{"formula": "Al1 As1 Ga1 Sb1", "sg": "R3m", "case": "under biaxial strain of +3% in the (0001) plane", "xc": "DFT (PBEsol)", "lattice strain Δd/d0 of the (0001) planes [%]": -1.449}
{"formula": "Bi3 Ge1 Sb1 Te7", "sg": "P3m1", "case": "under biaxial strain of -1.5% in the (0001) plane", "xc": "rVV10", "lattice strain Δd/d0 of the (0001) planes [%]": 1.631}
{"formula": "B3 Ru2", "sg": "P63/mmc", "case": "under biaxial strain of +1% in the (0001) plane", "xc": "DFT (PBEsol)", "lattice strain Δd/d0 of the (0001) planes [%]": -0.410}
{"formula": "Ta3 V8 W1", "sg": "R3m", "case": "under biaxial strain of -1.2% in the (0001) plane", "xc": "DFT (PBE)", "lattice strain Δd/d0 of the (0001) planes [%]": 1.348}
{"formula": "PtCoO2", "sg": "R-3m", "case": "-1.5% biaxial strain in the (0001) plane", "xc": "DFT (PBE)", "lattice strain Δd/d0 of the (0001) planes [%]": 0.773}
{"formula": "Bi1 Te1", "sg": "P-3m1", "case": "under biaxial strain of -0.8% in the (0001) plane", "xc": "PBE+D3(BJ)", "lattice strain Δd/d0 of the (0001) planes [%]": 0.867}
{"formula": "Mn1 Nb1 Ta1 V3", "sg": "R3m", "case": "under biaxial strain of +1% in the (0001) plane", "xc": "DFT (PBE)", "lattice strain Δd/d0 of the (0001) planes [%]": -1.013}
{"formula": "Cd2 S3 Se2 Zn3", "sg": "R3m", "case": "under biaxial strain of -1.6% in the (0001) plane", "xc": "DFT-LDA", "lattice strain Δd/d0 of the (0001) planes [%]": 1.213}
{"formula": "WC-type NbN", "case": "under biaxial strain of +3% in the (0001) plane", "xc": "DFT (PBEsol)", "lattice strain Δd/d0 of the (0001) planes [%]": -0.986}
{"formula": "Cd3 Hg3 Mg1 Te7", "sg": "R3m", "case": "under biaxial strain of +1% in the (0001) plane", "xc": "DFT (PBEsol)", "lattice strain Δd/d0 of the (0001) planes [%]": -0.842}
{"formula": "Mo1 S2 Te2 Ti1", "sg": "P-6m2", "case": "under biaxial strain of +0.5% in the (0001) plane", "xc": "rev-vdW-DF2", "lattice strain Δd/d0 of the (0001) planes [%]": -0.350}
{"formula": "TaMn2", "sg": "P63/mmc", "case": "+0.8% biaxial strain in the (0001) plane", "xc": "DFT (PBEsol)", "lattice strain Δd/d0 of the (0001) planes [%]": -0.725}
{"formula": "Mo1 N4 Ta1 W2", "sg": "P3m1", "case": "under biaxial strain of +1.2% in the (0001) plane", "xc": "DFT (PBEsol)", "lattice strain Δd/d0 of the (0001) planes [%]": -1.067}
{"formula": "SnSi6Ge7", "sg": "R3", "case": "+1.6% biaxial strain in the (0001) plane", "xc": "DFT (PBEsol)", "lattice strain Δd/d0 of the (0001) planes [%]": -0.648}
{"formula": "Hg1 Se2 Zn1", "sg": "P3m1", "case": "under biaxial strain of +2% in the (0001) plane", "xc": "r2SCAN meta-GGA", "lattice strain Δd/d0 of the (0001) planes [%]": -1.476}
{"formula": "Al1 As4 In6 Sb3", "sg": "R3m", "case": "under biaxial strain of -1% in the (0001) plane", "xc": "DFT (PBE)", "lattice strain Δd/d0 of the (0001) planes [%]": 0.587}
{"formula": "Se4 Sn1 W1", "sg": "P-6m2", "case": "under biaxial strain of +1.2% in the (0001) plane", "xc": "rev-vdW-DF2", "lattice strain Δd/d0 of the (0001) planes [%]": -1.364}
{"formula": "Co1 Lu1 Mn1 O4", "sg": "R3m", "case": "under biaxial strain of -1.5% in the (0001) plane", "xc": "DFT (PBE)", "lattice strain Δd/d0 of the (0001) planes [%]": 1.525}
{"formula": "La2 Mo1 N4 V1", "sg": "P-6m2", "case": "under biaxial strain of +2% in the (0001) plane", "xc": "DFT (PBEsol)", "lattice strain Δd/d0 of the (0001) planes [%]": -1.631}
{"formula": "Ga1 In1 Sb2", "sg": "P3m1", "case": "under biaxial strain of +1% in the (0001) plane", "xc": "DFT (PBEsol)", "lattice strain Δd/d0 of the (0001) planes [%]": -0.502}
{"formula": "Hg2 S1 Se1", "sg": "P3m1", "case": "under biaxial strain of +1.2% in the (0001) plane", "xc": "DFT (PBEsol)", "lattice strain Δd/d0 of the (0001) planes [%]": -1.087}
{"formula": "Pt1 S1 Se1", "sg": "P3m1", "case": "under biaxial strain of -1.5% in the (0001) plane", "xc": "r2SCAN+D3(BJ)", "lattice strain Δd/d0 of the (0001) planes [%]": 3.273}
{"formula": "HfTi4Se10", "sg": "P-3m1", "case": "-1.6% biaxial strain in the (0001) plane", "xc": "PBE+D3(BJ)", "lattice strain Δd/d0 of the (0001) planes [%]": 0.754}
{"formula": "Ge1 O6 Sn1 Zn2", "sg": "R3", "case": "under biaxial strain of +1.5% in the (0001) plane", "xc": "DFT (PBE)", "lattice strain Δd/d0 of the (0001) planes [%]": -1.216}
{"formula": "C5 Ta1 Ti4", "sg": "R-3m", "case": "under biaxial strain of +0.75% in the (0001) plane", "xc": "DFT (PBEsol)", "lattice strain Δd/d0 of the (0001) planes [%]": -0.436}
{"formula": "HfPd2Te4Se2", "sg": "P3m1", "case": "+0.8% biaxial strain in the (0001) plane", "xc": "PBE+D3(BJ)", "lattice strain Δd/d0 of the (0001) planes [%]": -0.744}
{"formula": "AlPO4 tridymite", "sg": "P63mc", "case": "under biaxial strain of -1.2% in the (0001) plane", "xc": "DFT (PBE)", "lattice strain Δd/d0 of the (0001) planes [%]": 1.014}
{"formula": "Ga1 In1 N2", "sg": "P3m1", "case": "under biaxial strain of -1.5% in the (0001) plane", "xc": "DFT-LDA", "lattice strain Δd/d0 of the (0001) planes [%]": 0.910}
{"formula": "In2 N5 Sc2 Y1", "sg": "R-3m", "case": "under biaxial strain of -1.5% in the (0001) plane", "xc": "DFT (PBE)", "lattice strain Δd/d0 of the (0001) planes [%]": 0.797}
{"formula": "TiMn2 Laves phase", "case": "under biaxial strain of -1% in the (0001) plane", "xc": "DFT (PBEsol)", "lattice strain Δd/d0 of the (0001) planes [%]": 0.981}
{"formula": "C1 N3 Zr4", "sg": "R-3m", "case": "under biaxial strain of -1.2% in the (0001) plane", "xc": "DFT (PBEsol)", "lattice strain Δd/d0 of the (0001) planes [%]": 0.906}
{"formula": "La2O3", "sg": "P6/mmm", "case": "+2% biaxial strain in the (0001) plane", "xc": "DFT (PBEsol)", "lattice strain Δd/d0 of the (0001) planes [%]": -0.758}